HSE06//r2SCAN+rVV10 gives amorphous InGaZnO4 with 7.7 oxygen atoms per nm² of its clean surface exchanged for fluorine at 2 F per O (1.16 nm² cell) (remark: a rebuilt layer, which a real surface needn't reach; one patch of a glass that a learned potential made) an E_v of the slab's upper half relative to E_vac of -9.29 eV and a LUMO level of the upper half of the slab relative to vacuum of -4.71 eV.